First-principles data

## an isolated pair of neutral Li and O atoms, lowest electronic state found, relative to the separate atoms
scalar-relativistic ωB97M-V results
remark: not checked against measurements
interaction energy at a separation of 0.25 Å: 397.1 eV
interaction energy at a separation of 0.3 Å: 259.9 eV
interaction energy at a separation of 0.35 Å: 175.9 eV
interaction energy at a separation of 0.4 Å: 123.0 eV
interaction energy at a separation of 0.45 Å: 88.74 eV
interaction energy at a separation of 0.5 Å: 66.12 eV

## OH adlayer on the Si-terminated WSi2(112) surface (tetragonal phase), lateral cell area: 1.24 nm²
rev-vdW-DF2 results
remark: not checked against measurements; the surface itself rearranges; at best metastable in rev-vdW-DF2; lies above a mixture of thinner and denser layers in rev-vdW-DF2
E_f per adsorbate at 12.9 nm⁻² (average, referenced to H2O(g) and H2(g)): -0.99 eV

## ZnInGaO4 [R3m], As on In's site, ordered model, neutral, 1e20 defects/cm³
HSE06 (partly with r²SCAN force constants) + T-matrix and Boltzmann transport results
remark: the same calculation in r2SCAN missed its lab check; the real, disordered material conducts heat much less well
average phonon-defect scattering rate at 0.5 THz due to force-constant changes only: 0.015 ns⁻¹
average phonon-defect scattering rate at 1 THz due to force-constant changes only: 0.22 ns⁻¹
average phonon-defect scattering rate at 1.5 THz due to force-constant changes only: 1.3 ns⁻¹
average phonon-defect scattering rate at 2 THz due to force-constant changes only: 4.9 ns⁻¹
average phonon-defect scattering rate at 3 THz due to force-constant changes only: 57 ns⁻¹
average phonon-defect scattering rate at 4 THz due to force-constant changes only: 73 ns⁻¹

## α-quartz SiO2, Os_Si, μ_tot(q = -1) = 3 μB, μ_tot(q = -2) = 2 μB, q = -1 in a metastable atomic configuration
DFT (r2SCAN) results
remark: this method missed its lab check
charge-state transition level (−1/−2) referenced to the VBM: 4.82 eV
charge-state transition level (−1/−2) under the CBM: 1.79 eV

## wurtzite GaN [P6_3mc], F_i–S_N pair, charge 0, atom: Ga with 3 N at 1.92 to 1.93 Å and 1 S at 2.28 Å, 2.3 Å from the defect
r²SCAN ΔSCF results
remark: such values missed their lab check, which had only other elements
Ga 2p core-electron binding energy shift (ΔCEBE) relative to the pristine lattice: 0.33 eV
initial-state Ga 2p binding-energy shift with respect to the pristine crystal: 0.45 eV
screening contribution to the Ga 2p binding-energy shift with respect to the pristine crystal: -0.12 eV

## Ge–H bond cleavage by F⁻ in the germanium cluster model GeH(GeH3)2–H in aqueous solution, no further explicit waters, etchant at 1 mol/L, direct path with no adduct
DLPNO-CCSD(T)/CBS//B3LYP-D4 plus ωB97M-V/SMD solvation results
remark: this method missed its lab check; no saddle was found, so a constrained structure stands in for it; in ωB97M-V/SMD it lies below a neighboring minimum, so is no barrier from that side; with so few waters the separated reactants lie too high, so the etchant seems too reactive
relative free energy of the TS (Ge-F formation and Ge-H cleavage, separated reactants = 0, 25 °C): 115.3 kJ/mol

## amorphous Al2O3 with 7.2 F per nm², Cl atom (bonded to Al; one of 2 alike) of intact adsorbed AlCl3, coverage 0.90 per nm²
r²SCAN on r²SCAN+rVV10 geometries results
remark: one small patch, and a learned potential made the glass; the surface is metastable, as it has a lower form; a bond of the surface opens
Bader effective charge of chlorine in the ground state: -0.78 e
Bader atomic charge q(Cl) in the core-hole final state, hole charge counted: 0.06 e
Bader electrons gained by the adsorbate upon core-hole creation (overestimates the charge transfer): 0.07
max–min spread in initial-state Cl 2p3/2 chemical shifts among like atoms: 0.13 eV

## isolated slab with 2 metal-atom layers built from bulk P21/c HfO2 in the (-111) orientation, lattice relaxed parallel to the surface, original as-cut areas, both faces bare
r²SCAN+rVV10 results
remark: not checked against measurements
average Bader charge per cation in cation layer 1 from each surface, both sides averaged: 2.62 e

## 4H-SiC, H_i–B_C pair, most stable geometry for each charge state
DFT (r2SCAN) results
remark: not checked against measurements
P_min (q = 0), lowest principal value of the elastic dipole tensor P_ij (P > 0 for expansion): 5.7 eV
intermediate eigenvalue of the elastic dipole tensor in charge state 0 (positive for lattice expansion): 10.2 eV
largest principal value of the elastic dipole tensor in charge state 0 (positive for lattice expansion): 11.1 eV

## O on N's site in a stack of amorphous Ta2O5 between TiN(001) electrodes, 4.2 Å inside the electrode from interface 1, at a site bonded to 6 Ti, 8.6×10¹³ per cm²
DFT (r2SCAN) results
remark: one site in one model; the oxide holds a little charge at the Fermi level; only its sign was checked against measurements
shift of the metal/oxide barrier for electrons (positive toward higher effective work function): 0.02 eV

## SiH2Cl2* → SiH2Cl* + Cl* on Si-terminated C54-TiSi2(111) with preadsorbed N(CH3)2 at 3.7 nm⁻², lateral cell area: 1.36 nm²
RPBE//rev-vdW-DF2 results
remark: an adsorbed state may be short-lived; it may split as it lands; the layer rearranges into a higher form than its reference, and a lower one may exist; the reactant is unbound in this method, so this means little
activation energy from the adsorbed reactant: 1.81 eV

## manganese in the core of the Σ = 19 (116)[1-10] symmetric tilt CSL boundary in bcc molybdenum, substitutional (Mo replaced), solute loading 3.27 atoms per nm²
LDA + Landauer transport results
remark: the same calculation in r2SCAN missed its lab check on pure metals' clean boundaries; what a magnetic solute adds depends strongly on the functional; the functionals differ on the solute's moment; may not be converged; the boundary changed form in its last relaxation; its magnetic state is unsure
solute-induced increase in specific grain boundary resistance: -0.157 fΩ m²
resistance–area product (RA): 0.651 fΩ m²
electron reflection coefficient R (mean): 45.6 %
Landauer conductance divided by cross-sectional area: 0.7001 ×10¹⁵ S/m²

## conversion of aqueous [Fe(H2O)6]²⁺ to [Fe(C2H2N3)(H2O)5]⁺ by uptake of C2H2N3⁻ and loss of H2O, ligand, in any protonation state: 1,2,4-triazole
PBE0-D3(BJ)/SMD//B3LYP-D4 with no outer waters results
remark: the same calculation in ωB97M-V/SMD missed its lab check; the method's mean absolute error on like measurements is 8.8 log units
binding constant expressed as log10 K at 25 °C: 9.4

## NiSi(010) slab with one Ti atom substituted at the Si site 3.3 Å below its Ni/Si-terminated surface, b < a < c setting
rev-vdW-DF2 results
remark: this method missed its lab check on pure metals
E_sub (Ti replacing Si, solid Ti and Si as references): 0.47 eV
segregation energy relative to the equivalent site 5.0 Å below the surface (negative if this site is favored): -0.28 eV

## amorphous Si3N4 with 4.3 NH2 and 4.3 NH per nm², surface Si atom (bonded to 4 N, and to N of the adsorbate; 1.6 Å below the adsorbate-free surface's top heavy atom) beside the adsorbed product of the step N-H* + Hf(NMe2)4 → N-Hf(NMe2)3* + HNMe2, coverage 0.86 per nm²
HSE06 ΔSCF on r²SCAN+rVV10 geometries results
remark: its lab check passed, but had no case like this; one small patch, and a learned potential made the glass; the surface is metastable, as it has a lower form; the product may have lower forms
Si 2p3/2 core-level binding energy (CLBE, from the surface's pre-adsorption vacuum level, aligned to one measured peak): 105.34 eV
E_B(Si 2p3/2) − E_B(substrate Si 2p3/2): 0.07 eV

## bare Cu2O(111), ordered monolayer of the carboxylic acid C12H24O3 (R-COOH → RCOO* + H*, R = 11-hydroxyundecyl, H* on a surface anion), 4.84 molecules per nm², 3 per cell
rev-vdW-DF2 results
remark: not checked against measurements; a non-stoichiometric surface may be more stable; not every molecule is bonded to the surface; protons moved, so the layer isn't quite the equation's product; includes a rearrangement of the surface
energy of reaction per attached molecule starting from the unfunctionalised substrate and the gas (negative if downhill): -2.26 eV
ΔE_rxn per unit area (vs uncoated surface + gas, negative if exothermic): -10.9 eV/nm²

## perovskite-type SrTiO3 in which sodium replaces 1 of the strontium atoms and fluorine replaces 1 of the oxygen atoms in 4 formula units, Cm symmetry, lowest in energy of the configurations tested, zero-stress cell, axes a_pc ≤ b_pc ≤ c_pc, single domain at constant strain and 0 K
r²SCAN+rVV10 with PBEsol's Born charges and ε∞ results
remark: this method missed its lab check; the cell is polar, so this may be a frozen ferroelectric's response; omits the quantum motion that keeps real SrTiO3 non-polar
ΔD/(ε_0 ΔE) along b between E = ±1 MV/cm: 112
induced polarisation along the b axis at 1 MV/cm: 9.80 μC cm⁻²
W_st (1 MV/cm, E ∥ b): 4.00 J/cm³

## gaseous InMe(hfac), name: (hexafluoroacetylacetonato)(methyl)indium
ωB97M-V without VV10//ωB97X-D3(BJ) results
electric dipole moment: 1.83 D

## the gas-phase oxidative addition RhCl(CO) + HCl → RhHCl2(CO)
PW6B95-D3(BJ)//ωB97X-D3(BJ) results
remark: the same calculation in ωB97M-V missed its lab check on activation energies
TS enthalpy relative to isolated reactants (triplet surface, T = 298 K): 41.4 kJ/mol

## bixbyite In2O3 [Ia-3], N_O–C_O pair, defect charge of +3
DFT (r2SCAN) results
remark: such values missed their lab check, which had only other elements
In 3d binding energy shift relative to defect-free bulk in the initial-state approximation (single atom 4.2 Å from the defect centre): 1.22 eV

## tin at a Σ5 coincidence-site-lattice symmetric tilt boundary in fcc Rh, (210) plane and [001] tilt axis, substitutional (Rh replaced), solute loading 6.19 atoms per nm²
LAK + Landauer transport results
remark: the same calculation in r2SCAN missed its lab check on pure metals' clean boundaries; may not be converged
solute-induced increase in specific grain boundary resistance: 0.336 fΩ m²
resistance–area product (RA): 0.637 fΩ m²
electron reflection coefficient R (mean): 60.2 %
Landauer conductance divided by cross-sectional area: 0.9449 ×10¹⁵ S/m²

## the gas-phase reaction [Ta(OH)5]2 → 2 Ta(OH)5
a collision-limit estimate on PBE0-D3(BJ) results
remark: not checked against measurements
upper bound on log10(k∞/s⁻¹) at 200 °C: 6.7
upper bound on log10(k∞/s⁻¹) at 300 °C: 9.3
upper bound on log10(k∞/s⁻¹) at 400 °C: 11.1

## third transition state in the aqueous cleavage of the Si-O bond of Si(CH3)(OH)2-OSiH3 (a cluster model of a low-k organosilicate) by HF, 3 further explicit waters, etchant at 1 mol/L, associative path; at this point: Si-O breaks
ωB97M-V/SMD//B3LYP-D4 results
WBI of the Si–O bond to the leaving group: 0.17
charge of the central Si in Knizia's intrinsic atomic orbital scheme: 1.86 e
charge of the departing O atom in the intrinsic atomic orbital basis: -0.88 e

## gaseous ZrH(NHMe)3, name: hydridotris(methylamido)zirconium
ωB97X-D3(BJ) results
Zr Hirshfeld charge: 0.60 e
partial charge (Hirshfeld) of the lone H on central Zr: -0.21 e
Hirshfeld charge on each methylamido ligand: -0.13 e